Calculated properties

formula	space group	case	theory	remark	result
Ga4Sb2SnTe (110)	#121	-	band alignment in G0W0 (on r²SCAN's bands)	-	quasiparticle ionisation energy (IE) from G_0W_0 5.14 eV; G0W0 electron affinity 4.41 eV; CBM energy above the H⁺/H₂ redox level at pH 7 (G₀W₀) -0.38 eV; G0W0 driving force for oxygen evolution at pH 7 -0.11 eV; limiting driving force for water splitting at pH 7 on the most stable surface (G0W0) -0.38 eV
orthorhombic Ba2O4Si (010)	#62	-	band alignment in G0W0 (on r²SCAN's bands)	-	quasiparticle ionisation energy (IE) from G_0W_0 7.15 eV; G0W0 electron affinity -0.37 eV
LiAlSe2 (lithium aluminum selenide)	#33	(010) surface plane, atoms: as cut	band alignment in G0W0 (on r²SCAN's bands)	-	quasiparticle ionisation energy (IE) from G_0W_0 7.15 eV; G0W0 electron affinity 2.09 eV
Bi2Ge2Se5 (0001)	#164	-	band alignment in G0W0 (on r²SCAN's bands)	the crystal distorts in a learned potential	quasiparticle ionisation energy (IE) from G_0W_0 5.72 eV; G0W0 electron affinity 5.07 eV; G0W0 valence band offset (hole barrier) from CdTe at the most stable surface -0.57 eV; G0W0 limiting barrier height from CdTe -0.58 eV; G0W0 conduction band offset relative to CdTe for the most stable surface -0.58 eV